a-SiO$_2$ slab with 4.1 surface OH per nm², reaction O-H* + Hf(MeCp)2Me(OMe) → O-Hf(MeCp)2Me* + MeOH (Hf(MeCp)2Me(OMe) = methoxo(methyl)bis(methylcyclopentadienyl)hafnium) at a full inhibitor layer of (dimethylamino)trimethylsilane (bound by SiMe3(NMe2) + H* → SiC3H9* + C2H7N; 2.8 per nm²), less one molecule per cell,, 1.45 nm² cell by r²SCAN+rVV10 (remark: an unconfirmed saddle; one patch of a glass that a learned potential made; the slab has a lower form) -> shorter of the two H-O distances involved in the reaction at the transition state 1.12 angstrom, longer active H-O distance in the transition state 1.28 angstrom, shorter of the two Hf-O distances involved in the reaction at the transition state 2.13 angstrom, longer active Hf-O distance in the transition state 2.63 angstrom
Σ83 (735)[11-2] symmetric tilt grain boundary in rock-salt HfN by r²SCAN -> d$_{min}$(Hf-Hf) 2.96 angstrom, d$_{min}$(Hf-N) 2.06 angstrom, d$_{min}$(N-N) 2.68 angstrom
diamond cubic Si, migration of the Ta interstitial, path: the lowest for long-range travel, charge 0 by r²SCAN (remark: a change of spin could lower the barrier; it may have changed its form; this method missed its lab check) -> migration energy at -2% biaxial strain in the (001) plane for the most favorable orientation 2.682 eV
isolated Pd atom on defective free-standing ML 1H-MoS$_2$ (one V_S, upper S sublayer), where it lands from below by r²SCAN+rVV10 -> q$_{Bader}$(Pd) 0.23 e, Hirshfeld spin moment of Pd 0.00 μB, total magnetization 0 μB, nearest-neighbour Pd–S distance 2.31 angstrom, nearest-neighbour Pd–Mo distance 2.77 angstrom
SiH3(NMe2) adsorbed on fluorinated rutile TiO2(110), with 5.2 terminal F and 5.2 bridging F per nm², coverage 0.87 per nm², intact by HSE06-D3//r²SCAN+rVV10 (remark: not checked against measurements; the program warned about an electronic state; the gap nearly closes, so it's sensitive to the cell and method; depends on the slab's thickness; the surface is metastable, as it has a lower form; at best metastable, as a reacted form is lower in r2SCAN+rVV10) -> adsorption energy (negative if bound) -0.54 eV
amorphous ZrO$_2$ network, reaction Zr-O + H2 → Zr-H + H-O of one molecule with one Zr-O bond, at one 2.16 Å bond picked for a low product, with the attacked Zr bonded to 6 O, and the leaving O to 3 Zr at angles of 101° and 102° to the bond by r²SCAN+rVV10 (remark: barely checked against measurements; a learned potential made the glass; other bonds change too; probably about 0.2 eV too low, to judge by coupled cluster on molecules; the search is unsure in glasses with a metal; the attacked bond doesn't fully break; includes a lasting rearrangement of the glass) -> reaction barrier measured from the free molecule and the empty glass 1.19 eV
TaN (space group P-6m2), Co migration by the vacancy mechanism, on N's site, paired with a vacancy of N by r²SCAN (remark: this method missed its lab check; a lower path may be missing) -> diffusion activation energy at constant vacancy concentration 2.29 eV
CH$_2$C(O)CH$_2$O* → CH$_2$C(CH$_2$)O* + O* on Cu(111) by harmonic transition-state theory on r²SCAN+rVV10//rev-vdW-DF2 (remark: the same calculation in rev-vdW-DF2 missed its lab check on barriers) -> decadic logarithm of the forward rate coefficient in s⁻¹ at 200 °C 1.8, decadic logarithm of the forward rate coefficient in s⁻¹ at 300 °C 3.8, decadic logarithm of the forward rate coefficient in s⁻¹ at 400 °C 5.2, log10 of the reverse rate constant in s⁻¹ at 300 °C, per site at unit coverages 4.5
gaseous TaH3 by r²SCAN-D4//PBE0-D3(BJ) (remark: spin-orbit coupling is treated only roughly) -> energy of the broken-symmetry singlet relative to the triplet 14.6 kJ/mol
amorphous mixed oxide of indium, gallium and zinc in the atomic proportions 1:1:4, Zn atom (neighbours O at 1.93, 1.95, 2.01 and 2.19 Å; nearest metal Zn at 2.70 Å; 2.62 Å from the defect) at interstitial H (charge 0; as H on metal; nearest metals Zn at 1.8 Å, Zn at 2.0 Å, In at 2.4 Å, Zn at 2.6 Å and In at 3.0 Å) by LAK on r²SCAN geometries (remark: a learned potential made the glass; the structure isn't a minimum in HSE06; this form is never the stable one in HSE06) -> integrated s spin density within the atom's PAW sphere -0.003 electrons, p-electron spin moment of the atom within its PAW sphere -0.003 electrons, local d spin magnetization in the PAW sphere 0.002 electrons
amorphous form of InGaZnO$_4$, In atom (bonded to 5 O and 1 H; to 6 O without the defect; 2.07 Å from the defect) at an O vacancy holding two H (charge +2; as one H on metal and a hydroxyl; the missing O was bonded to 2 In, 1 Ga and 1 Zn; nearest metals Ga at 2.0 Å, In at 2.2 Å, Zn at 2.5 Å, In at 2.5 Å and Zn at 3.2 Å) by r²SCAN (remark: not checked against measurements; a learned potential made the glass; without the cell's charged background, about 0.2 eV higher per unit of positive charge; with the core hole its sign may differ) -> initial-state In 1s core-level shift (CLS) from the mean In binding energy in the defect-free film 0.27 eV, initial-state chemical shift of the In 1s XPS binding energy from the same atom's defect-free value 0.35 eV
a-Ta$_2$O$_5$ slab with 4.7 surface OH per nm², reaction [C5H7O2]* + MoCl5 → Cl* + [C5H7O2]MoCl4* at a full inhibitor layer of acetylacetone (enol) (bound by Hacac + OH* → C5H7O2* + H2O; 3.1 per nm²), less one molecule per cell,, 1.27 nm² cell, gas at 10 Pa by transition-state theory on r²SCAN+rVV10 (remark: not checked against measurements; one patch of a glass that a learned potential made; the slab has a lower form; with estimated vibrations) -> log10(A / s⁻¹) for the reaction from the adsorbed state at 400 °C 13.2, log10 of the forward rate constant from the adsorbed state (s⁻¹) at 400 °C 2.3
SiMe3Cl adsorbed on bare β-Ga2O3(010), coverage 0.73 per nm², reacted: split into SiC3H9 (on O) and Cl (on Ga), 1 Si-Cl bond opened by ωB97M-V//r²SCAN+rVV10 (remark: not checked against measurements; the surface is metastable, as it has a lower form; other products may be lower) -> reaction energy for chemisorption from the gas, with reaction at the surface (negative = exothermic) -2.97 eV
SiH$_3$SiH adsorbed at the Ru/Si-terminated (110) face of CsCl-type RuSi by r²SCAN+rVV10//rev-vdW-DF2 (remark: the same calculation in rev-vdW-DF2 missed its lab check; a bond is so stretched that an adsorbate may be little more than its pieces) -> formation energy w.r.t. SiH$_4$(g) + H$_2$(g) -2.11 eV
CaSi (space group Cmcm), 0.2 at.% excess Ca by PBEsol + dilute-defect thermodynamics (remark: the same calculation in r2SCAN missed its lab check on diffusion in compounds) -> total effective barrier to diffusion via V_Ca in the a direction at 300 °C, formation and migration included 4.11 eV, E$_a$,eff(Ca_i, ∥a, 300 °C), formation plus migration 2.99 eV
MeOH adsorbed on chlorinated monoclinic HfO2(-111), with 2.3 terminal Cl and 6.9 bridging Cl per nm², coverage 0.76 per nm², intact by r²SCAN+rVV10 -> Q$_{Bader}$(adsorbate), net 0.03 e, vacuum level shift ΔE$_{vac}$ due to adsorption -0.53 eV
transition state of the gas-phase ligand exchange PtCl2(CO)2 + SiH3N(CH3)2 → Pt(N(CH3)2)Cl(CO)2 + SiH3Cl, singlet path by ωB97X-D3(BJ) -> length of the developing silicon–chlorine bond 2.30 angstrom, Mayer's bond order for the nascent silicon-chlorine bond 0.74
zinc-blende ZnS(110), with one H2S for each top Zn, a third of them split into SH and H, N atom (in C6H18HfN3; bonded to 2 C and Hf; one of 3 alike) of the adsorbed product of the step S-H* + Hf(NMe2)4 → S-Hf(NMe2)3* + HNMe2, coverage 0.82 per nm² by r²SCAN ΔSCF on r²SCAN+rVV10 geometries (remark: its lab check passed, but had no case like this; the surface is metastable, as it has a lower form; the product may have lower forms) -> N 1s XPS peak position on a binding-energy scale zeroed at the adsorbate-free surface's vacuum level and calibrated with one measured line 402.29 eV
Cu5As2 (space group Ibam), r2SCAN structure, axes c < a < b by GGA-PBEsol -> ⟨v$_F$⟩ 6.63 ×10⁵ m/s
zinc blende AlN with Hf on 4.17% of the cation sites and C on 4.17% of the anion sites, stress-free, one quasi-random Al46Hf2C2N46 cell by r²SCAN+rVV10 -> cell volume normalised by the number of cation sites 21.26 Å3
2H-WS$_2$ (space group P6$_3$/mmc, #194), Be on the W site by HSE06 (remark: a lower state may be missing) -> lowest stable charge state q -2 e
Si-terminated C49-TiSi$_2$(021) slab (cell edges a < c < b) with adsorbed C$_2$H$_6$ by r²SCAN+rVV10//rev-vdW-DF2 (remark: the same calculation in rev-vdW-DF2 missed its lab check on binding energies) -> harmonic ΔG$_{ads}$ at 200 °C, 10 Pa 0.73 eV, harmonic ΔG$_{ads}$ at 300 °C, 10 Pa 0.91 eV, harmonic ΔG$_{ads}$ at 400 °C, 10 Pa 1.08 eV
bulk solid WF$_6$, molecular crystal, space group Pnma, 4 formula units per primitive cell by rev-vdW-DF2 (remark: the volume may be wrong, to judge by measurements) -> density ρ 4.760 g/cm^3, length of the shortest crystallographic axis 5.045 angstrom, second-shortest cell length 8.676 angstrom, length of the longest crystallographic axis 9.494 angstrom, lowest optical phonon frequency at Γ 26 1/cm
gaseous Zn(tmeda)(C3F5O2)(Et) (C3F5O2 has SMILES O=C([O-])C(F)(F)C(F)(F)F), from the crystal with space group P21/c, 4 formula units per primitive cell by rev-vdW-DF2 -> μ 9.27 D, ⟨Zn–O⟩ 2.000 angstrom, ⟨Zn–C⟩ 1.970 angstrom, ⟨Zn–N⟩ 2.225 angstrom